DFT results

We ran HSE06@PBE on the (110) surface of CsCl in Pm-3m (16.8 Å film) and found that its ionization energy is 6.45 eV. Experiment gives CsCl (Pm-3m) an ionisation energy of 7.71 eV (photoelectric threshold).
We ran DFT (LDA) on Zn-site Al (site 4 of 5) in ordered ZnSe0.8Te0.2 in R3m, #160 (doped with 20% aluminum) and found that its lattice constant a is 4.110 Å, its lattice constant c is 47.94 Å, its mean distance from the doped site to its 4 nearest neighbours is 2.446 Å and its change in volume per atom is 2.755 %.
We ran DFT (PBE) on ZnAlInO4 in R3m, #160 and found that its volume is 11.6 Å³/atom.
When the (1 1 0) surface plane of GeAlAsSe in P4/mmm, #123 (5.5 Å thick film) is calculated with rVV10, the work function is 4.53 eV.